First-principles data

Task: estimate the DFT (r2SCAN) result for Mg2Au3Ag4 in C2/m.
Answer: density of states within about 0.4 eV of the Fermi energy 0.248 states/eV per atom

Task: estimate the DFT (r2SCAN) result for a neutral Al interstitial (Al_i) in In3AlP4 in R-3m (32 atoms per supercell).
Answer: density of states within about 0.4 eV of the Fermi energy 0.271 states/eV per atom